{"compound": "gaseous MoEtCl3⁻", "system": "quartet, anion of: trichloro(ethyl)molybdenum", "method": "PBE0-D3(BJ)//ωB97X-D3(BJ)", "remark": "the doublet is spin-contaminated, so the true gap may differ much", "electronic spin-state splitting E_doublet − E_quartet [eV]": 0.56}
{"compound": "gaseous RhF⁺", "system": "quartet, cation of: rhodium monofluoride", "method": "B2GP-PLYP-D3(BJ)//ωB97X-D3(BJ)", "remark": "the doublet is spin-contaminated, so the true gap may differ much", "electronic spin-state splitting E_doublet − E_quartet [eV]": 0.44}
{"compound": "gaseous TaCl(OH)", "system": "name: chloro(hydroxo)tantalum", "method": "PBE0-D3(BJ)//ωB97X-D3(BJ)", "remark": "the doublet is spin-contaminated, so the true gap may differ much; a ground state's spin is unsure", "electronic spin-state splitting E_doublet − E_quartet [eV]": 0.18}
{"compound": "gaseous Mo(iPrCp)H⁺", "system": "quartet, cation of: hydrido(isopropylcyclopentadienyl)molybdenum", "method": "B2GP-PLYP-D3(BJ)//ωB97X-D3(BJ)", "remark": "a ground state's spin is unsure", "electronic spin-state splitting E_doublet − E_quartet [eV]": 0.04}
{"compound": "gaseous PdF2⁺", "system": "quartet, cation of: palladium difluoride", "method": "r2SCAN-D4//ωB97X-D3(BJ)", "remark": "a ground state's spin is unsure", "electronic spin-state splitting E_doublet − E_quartet [eV]": 0.18}
{"compound": "gaseous RuOI", "system": "name: iodooxoruthenium", "method": "B2GP-PLYP-D3(BJ)//ωB97X-D3(BJ)", "remark": "the doublet is spin-contaminated, so the true gap may differ much; a ground state's spin is unsure", "electronic spin-state splitting E_doublet − E_quartet [eV]": 0.10}
{"compound": "gaseous WH4⁻", "system": "quartet, anion of: tungsten tetrahydride", "method": "PBE0-D3(BJ)//ωB97X-D3(BJ)", "remark": "the doublet is spin-contaminated, so the true gap may differ much", "electronic spin-state splitting E_doublet − E_quartet [eV]": 0.39}
{"compound": "gaseous Ti(NH3)⁺", "system": "quartet, cation of: amminetitanium", "method": "B2GP-PLYP-D3(BJ)//ωB97X-D3(BJ)", "remark": "the doublet is spin-contaminated, so the true gap may differ much", "electronic spin-state splitting E_doublet − E_quartet [eV]": 0.45}
{"compound": "gaseous RuOBr", "system": "name: bromooxoruthenium", "method": "r2SCAN-D4//ωB97X-D3(BJ)", "remark": "a ground state's spin is unsure", "electronic spin-state splitting E_doublet − E_quartet [eV]": 0.22}
{"compound": "gaseous OsMe2⁻", "system": "quartet, anion of: dimethylosmium", "method": "B2GP-PLYP-D3(BJ)//ωB97X-D3(BJ)", "electronic spin-state splitting E_doublet − E_quartet [eV]": 0.14}
{"compound": "gaseous NiCl(OH)⁺", "system": "quartet, cation of: chloro(hydroxo)nickel", "method": "ωB97M-V//ωB97X-D3(BJ)", "remark": "the doublet is spin-contaminated, so the true gap may differ much", "electronic spin-state splitting E_doublet − E_quartet [eV]": 0.19}
{"compound": "gaseous Nb(OMe)2", "system": "name: dimethoxoniobium", "method": "B2GP-PLYP-D3(BJ)//ωB97X-D3(BJ)", "remark": "the doublet is spin-contaminated, so the true gap may differ much", "electronic spin-state splitting E_doublet − E_quartet [eV]": 0.49}
{"compound": "gaseous Pd(OH)2⁺", "system": "quartet, cation of: dihydroxopalladium", "method": "B2GP-PLYP-D3(BJ)//ωB97X-D3(BJ)", "remark": "the doublet is spin-contaminated, so the true gap may differ much", "electronic spin-state splitting E_doublet − E_quartet [eV]": 0.16}
{"compound": "gaseous Ni(OMe)2⁺", "system": "quartet, cation of: dimethoxonickel", "method": "PBE0-D3(BJ)//ωB97X-D3(BJ)", "remark": "the doublet is spin-contaminated, so the true gap may differ much; a ground state's spin is unsure", "electronic spin-state splitting E_doublet − E_quartet [eV]": 0.14}
{"compound": "gaseous Nb(O)Me⁻", "system": "quartet, anion of: methyloxoniobium", "method": "r2SCAN-D4//ωB97X-D3(BJ)", "remark": "the doublet is spin-contaminated, so the true gap may differ much; a ground state's spin is unsure", "electronic spin-state splitting E_doublet − E_quartet [eV]": 0.08}
{"compound": "gaseous ReF4", "system": "name: rhenium tetrafluoride", "method": "PBE0-D3(BJ)//ωB97X-D3(BJ)", "remark": "the doublet is spin-contaminated, so the true gap may differ much", "electronic spin-state splitting E_doublet − E_quartet [eV]": 0.34}